Simulation summary

| Formula | Symmetry | System | Functional | Remark | Result |
|---|---|---|---|---|---|
| chlorine-passivated Si₀.₅Ge₀.₅(100)-2×1 surface with a single Cl bonded to every dimer atom | - | etch step (*Ge)(*Si)GeCl2 + H(g) → (*Ge)GeHCl2 + *Si• (H• breaking the Ge-Si back bond, from the Ge side; once the site has reacted with 1 Cl2), at a site with one Ge that starts bonded to Cl at 2.18, Cl at 2.27, Si at 2.44 and Ge at 2.52 Å, whose 2.44 Å bond breaks, 1.22 nm² cell | r2SCAN+rVV10 | not checked against measurements; includes the strain of a crowded layer; one random arrangement of the alloy | energy of adsorption before reaction (negative = favourable) -0.06 eV; E(product) − E(separated reactants) -1.45 eV; reaction energy at the most favourable site found (product relative to separated reactants) -2.05 eV |
| Si(111), with one F on each top Si atom, after adsorbing 3.5 F per nm² | - | reaction 1/2 F2(g) → F(surface), 1.15 nm² cell | HSE06//r2SCAN+rVV10 | r2SCAN+rVV10 missed its lab check on metals; a rebuilt layer, which a real surface needn't reach | mean ΔE_rxn from zero up to this coverage -3.65 eV; avg. reaction energy, initial coverage 1.7 nm⁻², final coverage as stated -4.13 eV |
| reaction cyclo[C(CHCH)CHCHCHCH]* → CHCHCHCHCCHCH* on Ni/Si-terminated NiSi(010) (axes b < a < c) | - | - | optB88-vdW//rev-vdW-DF2 | not checked against measurements | reaction energy relative to isolated adsorbed species, without coadsorbate interactions -0.01 eV |
| anatase TiO2 | I41/amd | vacancy of Ti, net spin 1 μB at charge -3 and 0 μB at charge -4 | DD-r2SCAN | one charge is never the lowest (negative U); from an extrapolated curve; such values missed their lab check | E_rel (q = -3, from the q = -4 geometry) 1.34 eV; electron–phonon coupling strength (Huang–Rhys factor) in charge state -3, from the geometry of charge state -4 28 |
| reaction vtms* → Si(CH3)2(CHCH2)* + CH3* on Al/Cu-terminated θ-CuAl2(101) | - | vtms: vinyltrimethylsilane, SiC5H12 | harmonic transition-state theory on RPBE//rev-vdW-DF2 | the reactant is unbound in this method, so this means little | log10(k_f/s⁻¹) at 200 °C -4.2; log10(k_f/s⁻¹) at 300 °C -1.2; log10(k_f/s⁻¹) at 400 °C 0.9 |
| WC | P-6m2 | Ga on C's site, rich limits set by the pure elements or spontaneous vacancies, ignoring other compounds | optB86b-vdW on r2SCAN geometries | not checked against measurements | Ga impurity formation energy in the W-rich limit, referenced to bulk Ga 5.33 eV; Ga impurity formation energy in the C-rich limit, referenced to bulk Ga 5.82 eV |
| Ru(0001), with a quarter layer of O in hcp hollows (2×2) | - | band of the C-C stretch of CH bonded to two C and Ru (mixed with the bend of CH bonded to two C and Ru; the highest in wavenumber of 3 such; 3 modes per cell) at the reacting site after the step RuCp2 → C10H9Ru* + H* (RuCp2 dissociates at a C-H bond of a ring), 1.0 nm² cell | r2SCAN+rVV10 | such values missed their lab check in r2SCAN+rVV10; the product may have lower forms | harmonic wave number of the lowest-energy mode in the band 1374 1/cm; highest harmonic normal-mode frequency within the band 1395 1/cm |
| an extra C atom in amorphous Al60Ti40 | - | in one cell, at the highest saddle of the easiest endless path, with nearby atoms Al 1.94, Ti 2.01, Ti 2.01, Ti 2.07, Al 2.13 Å away, without zero-point energy | PBEsol on rescaled r2SCAN geometries | not checked against measurements; for H in metallic glasses such barriers are mostly above the measured ones; a learned potential made the glass | permeation activation energy per atom relative to diamond 0.93 eV; E_a for diffusion 2.04 eV |
| amorphous HfO₂/amorphous SiO₂ heterostructure | - | O atom (bonded to 1 O at 1.45 Å, 1 Si at 1.75 Å and 1 Hf at 2.33 Å; bonded to the added O; 1.7 Å into the amorphous SiO2 from the interface) at interstitial O (charge 0; 2.2 Å into the amorphous SiO2 from the interface) in a stack | HSE06 ΔSCF | atoms' shifts narrowly missed their lab check; one small model of the interface; includes this model's interface dipole | E_B − ⟨E_B⟩ for O 1s (average taken inside the amorphous HfO₂ without the defect) 3.74 eV |
| unsupported 2-cation-layer ZrO₂ (211) slab cleaved from the antipolar Pbca phase | - | orientation given in the axes of a 10.1 × 5.3 × 5.1 Å cell, both faces clean | r2SCAN+rVV10 | not checked against measurements; it may have no barrier to the lower form; only metastable | E_rel with respect to the lowest minimum located for this film 46 meV per cation |
| a-SiO_x with x = 1.5 (simulation cell: Si₄₄O₆₆) | - | reaction Si-O + NH3 → Si-NH2 + H-O of one molecule with one Si-O bond, for one representative 1.61 Å Si–O bond, attacked Si coordinated by 4 O, leaving O by 2 Si, Si–O–Si angle 165° | rev-vdW-DF2 on r2SCAN+rVV10 geometries | barely checked against measurements; the glass is a bond-switching model; probably about 0.2 eV too low, to judge by coupled cluster on molecules | E(TS) − E(free molecule) − E(empty glass) 1.96 eV |
| the reaction Rh(EtCp)(chd)* → Rh(chd)* + (EtCp)* on Rh(211) precovered with 7.9 NH per nm² | - | 1.78 nm² cell, chd: 1,3-cyclohexadiene | harmonic transition-state theory on optB88-vdW//rev-vdW-DF2 | the same calculation in rev-vdW-DF2 missed its lab check on clean surfaces' barriers; only an estimate, as no saddle converged; may be too fast, as any rise to the separated fragments isn't counted | log10(k_f/s⁻¹) at 200 °C -4.1; log10(k_f/s⁻¹) at 300 °C -1.3; log10(k_f/s⁻¹) at 400 °C 0.6; log10 of the reactive sticking probability at 300 °C, assuming no blocking by the layer -9.0 |